| Compound | Space group | Functional | Result |
|---|---|---|---|
| Bi2Ge2Te5 | P-3m1 | DFT-HSE06 | calculated monolayer energy gap 1.25 eV |
| Te | R-3m | r²SCAN+rVV10 | calculated monolayer energy gap 0.85 eV; calculated lowest single-layer direct bandgap 0.99 eV; calculated SOC-included band gap Eg of the monolayer 0.51 eV |
| Pb2CdO2I2 | C2/m | DFT-HSE06 | calculated monolayer energy gap 3.45 eV |
| calcium lead bromide (Ca2PbBr6) | C2/m | DFT-HSE06 | calculated monolayer energy gap 4.56 eV |